{"compound": "hexagonal IrAuO2", "space_group": "P63/mmc", "method": "N12", "atomic volume [Å^3/atom]": 13.0}